First-principles data

r²SCAN gives a Zn atom (neighbours O at 1.88 and 1.98 Å; H at 1.69 Å; nearest metal In at 2.66 Å; 1.69 Å from the defect) at an O vacancy holding one H (charge -1; as H on metal; the missing O was bonded to 2 In and 1 Zn; nearest metals Zn at 1.8 Å, In at 2.3 Å, In at 2.3 Å, Ga at 3.2 Å and Ga at 3.7 Å) in amorphous InGaZnO4 with a low mass density of 4.75 g cm⁻³ (remark: such values missed their lab check; a learned potential made the glass; metals trap two of the electrons, and in HSE06 such forms are almost never as stable as charge +1) an electric quadrupole interaction constant C_Q(⁶⁷Zn) of 28.7 MHz and an EFG tensor asymmetry of 0.80.